[LC-ωPBE-D3(BJ)/SMD//B3LYP-D4] HF/H₃O⁺ cleavage of the Si-O bond in Si(CH₂CH₂CF₃)(OH)₂-OSiH₃, a cluster model of a low-k film or silane monolayer, in aqueous solution, 3 additional explicit water molecules, 1 M preassociated etchant, alternative associative pathway, not the lowest path found (remark: this method missed its lab check): Gibbs energy barrier at 25 °C (largest rise from the reactants or any minimum reached first) = 76.3 kJ/mol
[HSE] baddeleyite-type HfO₂, In_{Hf}-Sn_{Hf}, charge 0, spin 1/2, about C1 symmetry, nucleus: O with 3 Hf at 2.03 to 2.16 Å, 2.77 Å from the atom with the most spin (remark: a lower, rearranged state exists): isotropic ¹⁷O hyperfine coupling a = -8.26 MHz, axial ¹⁷O hyperfine coupling b (A∥ = a + 2b) = -8.95 MHz, quadrupole coupling eQVzz/h of ¹⁷O = -1.23 MHz, field-gradient asymmetry η = 0.54, net spin on the atom (in its Voronoi cell) = 0.050 electrons, net s spin on the atom (in its PAW sphere) = 0.001 electrons
[HSE] monoclinic ZrO2 in P21/c, F on O's site next to Ti on Zr's site, in its lowest form at each charge (remark: the supercell may bias an open shell's anisotropy; not checked against measurements): transition level above the valence band top at a hydrostatic volume change of -1.5% (0/-1) = 4.939 eV, transition level above the valence band top at a hydrostatic volume change of +1.5% (0/-1) = 4.798 eV, transition level above the valence band top at -2% biaxial strain in the (001) plane (0/-1) = 5.078 eV, transition level above the valence band top at +2% biaxial strain in the (001) plane (0/-1) = 4.693 eV, transition level above the valence band top at -1% strain under uniaxial stress along [100] (0/-1) = 4.916 eV, transition level above the valence band top at +1% strain under uniaxial stress along [100] (0/-1) = 4.805 eV
[LAK with a full core hole on r²SCAN geometries] amorphous phase of In-Ga-Zn-O with 3:2:1 cation stoichiometry, O atom (neighbours Ga at 1.85 Å (which has 4 O), Zn at 1.89 Å (4 O), In at 2.17 Å (6 O)), non-defective cell, melt-quench realization 6, spectrum broadened by 1 eV, photon energies calibrated using the experimental ZnO peak (remark: such values missed their lab check; a learned potential made the glass): onset of the O K-edge absorption (where the cross-section reaches 0.25 Mb) = 531.97 eV, centroid of the O K-edge absorption (over 528 to 548 eV) = 538.50 eV, peak energy of the O K-edge absorption (1st of 2 peaks) = 535.3 eV, peak energy of the O K-edge absorption (2nd of 2 peaks) = 542.1 eV
[r²SCAN] amorphous Ga₂O₃, Ga atom (bonded to 4 O; 2.76 Å from the defect) at interstitial H (charge -1; as H on metal; nearest metals Ga at 1.6 Å, Ga at 1.8 Å, Ga at 2.8 Å, Ga at 2.9 Å and Ga at 3.0 Å) (remark: such values missed their lab check; a learned potential made the glass; usually not the lowest form at this charge): quadrupole coupling C_Q of ⁷¹Ga = -23.8 MHz, field-gradient asymmetry η = 0.58
[r²SCAN+rVV10//rev-vdW-DF2] reaction TiCpCl3* + SiI3* → TiCpCl2* + SiClI3* on Si/Ti-terminated Ti5Si3(0001) (remark: the same calculation in rev-vdW-DF2 missed its lab check; run without spin, with rev-vdW-DF2's change with spin added; the program warned about an electronic state; the path may rise further; a much lower path may exist; only an estimate, as no saddle converged; further bonds break past the saddle): activation barrier from the separately adsorbed reactants = 2.13 eV
[HSE] Al-on-In substitutional defect near the amorphous Al₂O₃/amorphous In₃GaZn₂O₈ heterointerface, 2.3 Å into the amorphous In3GaZn2O8 from interface 1, at a site bonded to 5 O, Fermi level at the VBM of amorphous In3GaZn2O8, against fcc Al and tetragonal In (remark: one site in one model; a hybrid's energy for a metal is a doubtful reference; not checked against measurements): formation energy (charge +2) = -5.78 eV, formation energy (charge +1) = -4.62 eV, formation energy (charge 0) = -3.74 eV
[r²SCAN+rVV10] pristine rutile GeO₂(110) after adsorption of 1.9 HF/nm², simulation cell with a 1.07 nm² cross-section parallel to the surface (remark: sensitive to the slab's thickness): mean Bader charge (added H bonded to 1 O) = 0.65 e, mean H-O bond length (added H bonded to 1 O) = 0.973 Å
[DD-RSH-CAM + a hydrogenic model with r²SCAN's band mass] galena (PbS) in Fm3̄m, #225, Naᵢ (remark: a lower state may be missing; spin-orbit coupling matters here, and is left out; this method missed its lab check): transition level above valence band (+1/0) = 0.59 eV, transition level below conduction band (+1/0) = 0.00 eV
[r²SCAN] Si in Fd-3m, Re on Si's site at the 30° Shockley partial, Burgers vector 1/6⟨112⟩, line along ⟨110⟩, glide plane (111), core structure: glide set, with its core atoms paired along the line, one defect per 15.4 Å of line (remark: not checked against measurements): transition level above the bulk valence band (0/-1, at the core) = 0.26 eV, transition level above the bulk valence band (0/-1, in the bulk) = 0.21 eV
[LAK on r²SCAN geometries] amorphous In-Ga-Zn oxide (In:Ga:Zn = 2:1:3), Zn atom (bonded to 3 O; to 4 O without the defect; 2.73 Å from the defect) at interstitial H (charge -1; as a hydroxyl; nearest metals Zn at 2.5 Å, In at 2.7 Å, Zn at 2.7 Å, Zn at 2.8 Å and In at 3.1 Å) (remark: such values missed their lab check; a learned potential made the glass; metals trap two of the electrons, and in HSE06 such forms are almost never as stable as charge +1; includes a lasting rearrangement of the glass): quadrupole coupling C_Q of ⁶⁷Zn = 51.2 MHz
[PBE0-D3(BJ)//ωB97X-D3(BJ)] gaseous Ru(PF3)5, name: pentakis(trifluorophosphine)ruthenium (remark: not checked against measurements): vertical ionization energy = 9.02 eV, adiabatic ionization energy = 7.72 eV, adiabatic electron affinity = 1.36 eV, anion vertical detachment energy = 3.08 eV
[RPBE-D3//r²SCAN+rVV10] Si₂H₆/β-Si₃N₄(0001) adsorption system, bare surface, adsorbed as the whole molecule, 0.67 per square nanometre (remark: not checked against measurements; the surface is metastable, as it has a lower form; at best metastable, as a reacted form is lower in r2SCAN+rVV10): adsorption energy (negative if bound) = -1.01 eV
[RPBE//rev-vdW-DF2] reaction MoCp(NO)* → Mo(NO)* + (Cp)* on Mo(111): activation barrier from the adsorbed reactant = 0.70 eV
[r²SCAN] magnesium at the [11̄0] tilt Σ11 (332) symmetric coincidence-site-lattice grain boundary in FCC Al, solute swapped for an Al atom 3.8 Å from the plane of the boundary, one per 1.12 nm² of boundary area (remark: this method missed its lab check): segregation energy from a substitutional site in bulk Al (negative if bound) = 0.02 eV
[r²SCAN] La substituting for Hf in a TiN(001)/monoclinic HfO₂(010)/TiN(001) stack carrying 3.7 extra O atoms per nm², interface 1, m-HfO₂ side, 8.4 Å from the electrode's surface plane, site bonded to 7 O, 9.4×10¹³ /cm² (remark: one site in one model; not checked against measurements): formation energy at the electrode's Fermi level (against double hcp La and hcp Hf) = 1.61 eV
[r²SCAN] Al diffusion along the Σ3(112)[11̄0] symmetric tilt GB in fcc Rh (remark: this method missed its lab check): migration barrier of the pair of substitutional Al and a vacancy on Rh sites (along [1-10]) = 0.95 eV, migration barrier of the pair of substitutional Al and a vacancy on Rh sites (along [11-1]) = 1.05 eV, migration barrier of the Al interstitial or interstitialcy (along [1-10]) = 1.18 eV, migration barrier of the Al interstitial or interstitialcy (along [11-1]) = 1.79 eV
[DD-PBE0 on HSE06 geometries] alpha-Al₂O₃ in R3̄c, #167, Pt_{Al}, charge 0, spin 1/2, about C1 symmetry, nucleus: Pt with 6 O at 2.00 to 2.19 Å, part of the defect and with the most spin (remark: transition-metal guests' couplings missed their lab check; much of the isotropic part may be the PAW potential's error; the orbital term is left out, and may be large): isotropic ¹⁹⁵Pt hyperfine coupling a = -687 MHz
[r²SCAN] rutile SnO2 in P42/mnm, Rh on Sn's site, net spin 1 μB at charge 0 and 0 μB at charge -1 (remark: such values missed their lab check): relaxation energy (charge 0, from the geometry of charge -1) = 0.62 eV, Huang Rhys factor (charge 0, from the geometry of charge -1) = 9.6, effective phonon energy (charge 0, along the 0/-1 configuration coordinate) = 55 meV, relaxation energy (charge -1, from the geometry of charge 0) = 0.62 eV, Huang Rhys factor (charge -1, from the geometry of charge 0) = 9.7, effective phonon energy (charge -1, along the 0/-1 configuration coordinate) = 56 meV
[DD-RSH-CAM] MgAl₂O₄ spinel in Fd3̄m, #227, Gd_{Al} (remark: a charge may not be stable; the host's gap may be too wide; 4f levels left out): transition level above valence band (-1/-2) = 9.04 eV, transition level below conduction band (-1/-2) = 0.19 eV
[HISS] an O vacancy in amorphous In-Ta oxide (In:Ta = 5:1), Fermi level at the conduction band minimum, against ½O2 (remark: a learned potential made the glass; not checked against measurements; single trapped electrons weren't searched, and may be lower in hybrids): standard deviation over sites of the formation energy (charge +2) = 0.88 eV
[G0W0@ωB97X-D3(BJ)//ωB97X-D3(BJ)] gaseous Co(CO)2(NO)(OH2), name: aquadicarbonyl(nitrosyl)cobalt (remark: not checked against measurements; spin-contaminated): binding energy of occupied level 19 (counted from the highest, with levels of like energy grouped) = 19.1 eV, binding energy of occupied level 20 (counted from the highest, with levels of like energy grouped) = 20.1 eV, binding energy of occupied level 21 (counted from the highest, with levels of like energy grouped) = 20.3 eV, binding energy of occupied level 22 (counted from the highest, with levels of like energy grouped) = 21.8 eV, binding energy of occupied level 23 (counted from the highest, with levels of like energy grouped) = 33.9 eV, binding energy of occupied level 24 (counted from the highest, with levels of like energy grouped) = 35.0 eV
[harmonic transition-state theory on rev-vdW-DF2] the reaction AlClI* → AlI* + Cl* on Al/Cu-terminated θ-CuAl2(101) (remark: this method missed its lab check on barriers; the surface itself rearranges): log10 of the forward rate constant in s⁻¹ (200 °C) = 8.6, log10 of the forward rate constant in s⁻¹ (300 °C) = 9.2, log10 of the forward rate constant in s⁻¹ (400 °C) = 9.7, log10 of the backward rate constant in s⁻¹ (300 °C, per site at unit coverages) = 9.2
[HSE06 ΔSCF on r²SCAN+rVV10 geometries] ZnO(0001) (wurtzite, hydroxylated, 5.6 bridging OH/nm²), surface O atom (bonded to H and Zn, and to Si of the adsorbate; donating an H bond to O; 0.6 Å above the adsorbate-free surface's top heavy atom) beside intact adsorbed trisilylamine, adsorbate coverage of 0.92 per nm² (remark: its lab check passed, but had no case like this; the slab has an unscreened polarization field; the slab's own field lowers the top's lines by roughly 0.2 eV against the substrate's; at best metastable, as a reacted form is lower; a bond of the surface opens): core-level O 1s binding energy (from the vacuum level of the adsorbate-free surface, calibrated to one measured line) = 534.49 eV, core-level O 1s binding-energy shift (relative to the substrate's own line) = 1.37 eV
[DD-RSH-CAM] GaAlSb₂ in P4̄m2, #115, Feᵢ, ordered alloy (remark: a lower state may be missing; this method missed its lab check on levels): zero phonon line (electron capture at charge +2) = 0.78 eV, relaxation energy (electron capture at charge +2) = 0.39 eV, emission peak if radiative (electron capture at charge +2) = 0.38 eV, emission width at 300 K (electron capture at charge +2) = 0.34 eV
[HISS] an O vacancy with added NH near the interface of amorphous ZrO2 on amorphous Al2O3, 0.1 Å into the amorphous Al2O3 from interface 1 (remark: one site in one model; a metastable level in HSE06; the same calculation in HSE06 missed its lab check): transition level above valence band of amorphous ZrO2 (+2/+1) = 2.68 eV, transition level above valence band of amorphous ZrO2 (+1/0) = 1.56 eV
[HSE] 2H-WSe₂, Ti_{W}, total magnetic moment 0 μB for q = 0 and 1 μB for q = -1 (remark: the spin is unsure; from an extrapolated curve; such barriers missed their lab check, and real ones can be far lower): classical capture barrier from the configuration-coordinate curves (hole capture at charge -1) = 0.34 eV
[optB86b-vdW on r²SCAN geometries] TaC in Fm3̄m, #225, Fe_{Ta}: magnetic moment of Fe = 2.60 μB
[r²SCAN+rVV10//rev-vdW-DF2] the reaction Ni(Me-amd)2* → Ni(Me-amd)* + Me-amd* on Ni/Si-terminated NiSi(111) precovered with 2.6 H per nm², 1.54 nm² cell, Me-amd: N,N'-dimethylacetamidinate (remark: the same calculation in rev-vdW-DF2 missed its lab check on clean surfaces' barriers; the saddle has no imaginary mode on a rigid slab): activation barrier from the adsorbed reactant = 0.38 eV, energy of the transition state relative to the gas-phase reactant = -4.57 eV, energy of the transition state less that on the clean surface, both relative to the gas = 0.52 eV
[r²SCAN+rVV10] a-SrTiO₃, reaction Sr-O + HCl → Sr-Cl + H-O of one molecule with one Sr-O bond, at a representative 2.48 Å Sr–O bond, with the attacked Sr coordinated by 6 O, and the leaving O by 1 Ti and 3 Sr at 99°, 110° and 149° to that bond (remark: a learned potential made the glass): calculated gap of the cell at Γ (before the molecule comes) = 3.28 eV
[r²SCAN ΔSCF on r²SCAN+rVV10 geometries] AlN(101̄0) with one NH₂ adsorbed at each top-layer Al site and one H at each top-layer N site, N atom (in C2H8AlN2; bonded to 2 H and N; accepting an H bond from N) of the adsorbed product of the step N-AlEt2* + N2H4 → N-AlEt(NHNH2)* + C2H6 (earlier: AlEt3 monomer binds at N-H and loses Et as C2H6), adsorbate coverage of 1.08 per nm² (remark: not checked against measurements; the product may have lower forms): core-level N 1s binding-energy shift (relative to N bonded to 2 H and N in gaseous N2H4) = -1.90 eV, initial-state part of the N 1s shift (relative to N bonded to 2 H and N in gaseous N2H4) = -0.23 eV, final-state (screening) part of the N 1s shift (relative to N bonded to 2 H and N in gaseous N2H4) = -1.67 eV
[r²SCAN] B1 MgO, B_{Mg}-Sc_{Mg}, charge-state-specific ground-state geometry (remark: not checked against measurements): transition level above valence band (+2/+1) = 4.39 eV, pressure coefficient of the transition level's height above the valence band (+2/+1) = -15 meV/GPa, pressure coefficient of the transition level's depth below the conduction band (+2/+1) = 76 meV/GPa